Crystal & Case & Theory & Remark & Mean optical permittivity \\
\hline
t-Hf$_{0.5}$Zr$_{0.5}$O$_{2}$:Nd (P42/nmc) with 12.5% Nd on the cation sublattice and 3.12% charge-compensating V_O on the O sublattice & stress-free, one quasi-random Hf14Zr14Nd4O62 cell & DFT-PBEsol & not checked against measurements; the tetragonal cell is distorted, and is tetragonal only on average & 5.28 \\
Y- and Nb-codoped o-ZrO$_{2}$ (Pca2₁), Y at 3.12% and Nb at 3.12% of the cation sublattice & stress-free, one quasi-random Zr30YNbO64 cell & DFT-PBEsol & not checked against measurements & 5.54 \\